Computed values

At the optB86b-vdW level, a 6-layer stack of BN in Ab Bc Ab Bc Ca Ab stacking (sites lettered from the bottom, anions in capitals) (remark: not checked against measurements) shows an interlayer distance between the facing atomic planes of layers 1 and 2 from the bottom of 3.258 Å, an interlayer distance between the facing atomic planes of layers 2 and 3 from the bottom of 3.246 Å, an interlayer distance between the facing atomic planes of layers 3 and 4 from the bottom of 3.246 Å, an interlayer distance between the facing atomic planes of layers 4 and 5 from the bottom of 3.250 Å and an interlayer distance between the facing atomic planes of layers 5 and 6 from the bottom of 3.258 Å.

At the LAK on r²SCAN geometries level, an O atom (bonded to 4 In; 3.74 Å from the defect) at an O vacancy with one H 3.4 Å away (charge -1; as H on metal; the missing O was bonded to 1 In, 1 Ga and 2 Zn; the metals nearest to the vacant site are In at 1.4 Å, In at 2.1 Å, In at 2.1 Å, Zn at 3.0 Å and Ga at 3.4 Å) in amorphous In-Ga-Zn oxide (In:Ga:Zn = 4:2:3) (remark: such values missed their lab check; a learned potential made the glass; metals trap two of the electrons, and in HSE06 such forms are almost never as stable as charge +1) shows a ¹⁷O quadrupolar coupling constant C_Q of 1.71 MHz.

According to r²SCAN ΔSCF, a Mg-for-Ga substitution adjacent to a Hf-for-Ga substitution in beta-Ga₂O₃ (C2/m) (charge 0, on the Ga site with 6 O at 1.94 to 2.07 Å, atom: O with 2 Ga at 1.86 to 2.02 Å, 1 Hf at 2.10 Å and 1 Mg at 2.19 Å, 2.1 Å from the defect) (remark: such values missed their lab check) has an O 1s XPS chemical shift vs. the equivalent site in the defect-free crystal of -0.02 eV, an O 1s core-level binding energy shift relative to the average over O sites in the perfect crystal of 0.09 eV, an initial-state contribution to the O 1s core-level shift relative to the same site in the perfect crystal of -0.20 eV and a final-state contribution to the O 1s core-level shift relative to the same site in the perfect crystal of 0.18 eV.

At the PBEsol level, the band of the Ge-Si stretch of SiH bonded to two Cl and Ge (one mode per cell) at the reacting site after the step SiH2Cl2(g) → SiHCl2* + H* (at two bonded surface atoms (bare Ge and bare Ge)) on otherwise hydrogen-covered silicon (110) face (1.3 nm² cell) (remark: not checked against measurements; the product may have lower forms) shows an IIR per cell (E ⊥ surface) of 0.1 km/mol.

According to PBEsol (partly with r²SCAN force constants) + T-matrix, substitutional La in diamond (C) (charge -1) (remark: not checked against measurements; from a small supercell, whose images affect the defect strongly) has a lowest phonon resonance frequency (sharp or broad resonance) in the scattering phase shifts of 4.1 THz.

At the r²SCAN ΔSCF on r²SCAN+rVV10 geometries level, a C atom (bonded to 2 H and C, and to 3 Cu of the surface) of intact adsorbed C2H5 on uncovered (111) face of copper (coverage 1.14 per nm²) (remark: not checked against measurements) shows a C 1s BE shift from C with 4 bonded H neighbors in CH₄ vapor (WF of the adsorbate-free surface added) of -2.32 eV, a C 1s binding-energy shift excluding final-state relaxation, with the pre-adsorption surface work function added (reference: C bonded to 4 H in gas-phase CH₄) of 2.03 eV and a final-state (FS) term of the C 1s CLS (ref. C bound to 4 H in CH₄ gas, adsorbate-free surface WF added) of -4.35 eV.

At the LAK on r²SCAN geometries level, an O atom (bonded to 2 In and 2 Ga; 3.93 Å from the defect) at an O vacancy (charge +2; the missing O was bonded to 1 In and 2 Ga; nearest metals Ga at 2.1 Å, Ga at 2.4 Å, Ga at 2.8 Å, In at 3.2 Å and Ga at 3.4 Å) in a-In-Ga-O (cation ratio In:Ga = 1:2) (remark: such values missed their lab check; a learned potential made the glass; includes a lasting rearrangement of the glass) shows a ¹⁷O quadrupolar coupling constant C_Q of -1.70 MHz.

According to RPBE, vanadium (V, which isn't a vacancy) on Nb's site next to a vacancy of Nb in Nb (Im-3m) (in the lowest form on its migration path) (remark: the same calculation in PBEsol missed its lab check) has a lowest eigenvalue of the elastic dipole tensor (positive for lattice expansion) of -13.0 eV, an intermediate principal elastic dipole component (sign convention: positive = expansive) of -13.0 eV and a P1 (elastic dipole principal values ordered P1 ≥ P2 ≥ P3, positive for dilatation of the crystal) of -11.8 eV.

According to r²SCAN, an O atom (neighbours Ga at 1.89 Å (which has 5 O), Zn at 1.96 Å (3 O), Zn at 1.97 Å (4 O), Zn at 2.02 Å (4 O); 2.76 Å from the defect) at an O vacancy holding one H (charge +1; as H on metal; the missing O was bonded to 1 Ga and 2 Zn; nearest metals Ga at 1.7 Å, Zn at 1.9 Å, Zn at 3.3 Å, Zn at 3.3 Å and Ga at 3.3 Å) in a-Ga-Zn-O (cation ratio Ga:Zn = 1:2) (remark: such values missed their lab check; a learned potential made the glass) has a ¹⁷O quadrupolar coupling constant C_Q of 3.01 MHz and an EFG asymmetry parameter η of 0.83.

At the PBEsol level, monoclinic (P21/c) Hf0.5Zr0.5O2 with Ca on 6.25% of the cation sites and compensating vacancies on 3.12% of the O sites (clamped to the polar phase's (111) plane at 0% biaxial strain, in its own lowest orientation, one quasi-random Hf15Zr15Ca2O62 cell) (remark: not checked against measurements; the monoclinic phase is strongly distorted) shows a theoretical bandgap energy (counting any defect levels) of 3.72 eV.

At the optB88-vdW//rev-vdW-DF2 level, cyclo[CH(CH3)CH2CH2CH2CH2] adsorbed on Rh(100) (remark: the same calculation in rev-vdW-DF2 missed its lab check on binding energies) shows a harmonic Gibbs free energy of adsorption at 10 Pa and 200 °C of 0.30 eV, a harmonic Gibbs free energy of adsorption at 10 Pa and 300 °C of 0.55 eV and a harmonic Gibbs free energy of adsorption at 10 Pa and 400 °C of 0.80 eV.

According to PBEsol on r²SCAN geometries, diffusion of interstitial Hf in Ta₄N₅ (I4/m) (remark: not checked against measurements) has an energy barrier for migration parallel to [001] of 5.81 eV, an upper limit on the migration energy for diffusion in all three dimensions of 5.81 eV and a dissolution energy of Hf at the rate-limiting saddle point (reference: bulk hafnium) of 4.81 eV.